Calculated properties

We ran DFT-r2SCAN on In2Ag3Mg3 in Pmmn, #59 and found that its states at the Fermi level per eV per atom of its element (Ag 4d) is 0.031, its states at the Fermi level per eV per atom of its element (In 5s) is 0.051 and its states at the Fermi level per eV per atom of its element (In 5p) is 0.41.
When Sr5Si3 in I4/mcm, #140 is calculated with DFT-r2SCAN, the states at the Fermi level per eV per atom of its element (Sr 4d) is 0.20 and the states at the Fermi level per eV per atom of its element (Si 3p) is 0.39.
When Ga2CuCa in R-3m, #166 is calculated with DFT-r2SCAN, the states at the Fermi level per eV per atom of its element (Ca 3d) is 0.37, the states at the Fermi level per eV per atom of its element (Cu 3d) is 0.10, the states at the Fermi level per eV per atom of its element (Ga 4s) is 0.041 and the states at the Fermi level per eV per atom of its element (Ga 4p) is 0.40.
We ran DFT-r2SCAN on BiSnPd5 in P4/mmm, #123 and found that its states at the Fermi level per eV per atom of its element (Pd 4d) is 0.28, its states at the Fermi level per eV per atom of its element (Sn 5s) is 0.11, its states at the Fermi level per eV per atom of its element (Sn 5p) is 0.18, its states at the Fermi level per eV per atom of its element (Bi 6s) is 0.042 and its states at the Fermi level per eV per atom of its element (Bi 6p) is 0.74.
When Al4Co2Mn in R-3m, #166 is calculated with DFT-r2SCAN, the states at the Fermi level per eV per atom of its element (Mn 3d) is 0.32, the states at the Fermi level per eV per atom of its element (Co 3d) is 0.57 and the states at the Fermi level per eV per atom of its element (Al 3p) is 0.15.
We ran DFT-r2SCAN on Pd5ZrSi in P4/mmm, #123 and found that its states at the Fermi level per eV per atom of its element (Zr 4d) is 0.24, its states at the Fermi level per eV per atom of its element (Pd 4d) is 0.13 and its states at the Fermi level per eV per atom of its element (Si 3p) is 0.40.
We ran DFT-r2SCAN on Sn2Ni9Te in P4/mmm, #123 and found that its states at the Fermi level per eV per atom of its element (Ni 3d) is 0.67, its states at the Fermi level per eV per atom of its element (Sn 5s) is 0.014, its states at the Fermi level per eV per atom of its element (Sn 5p) is 0.19, its states at the Fermi level per eV per atom of its element (Te 5s) is 0.034 and its states at the Fermi level per eV per atom of its element (Te 5p) is 0.67.
We ran DFT-r2SCAN on ZrHf4C5 in I4/m, #87 and found that its states at the Fermi level per eV per atom of its element (Hf 5d) is 0.072, its states at the Fermi level per eV per atom of its element (Zr 4d) is 0.085 and its states at the Fermi level per eV per atom of its element (C 2p) is 0.15.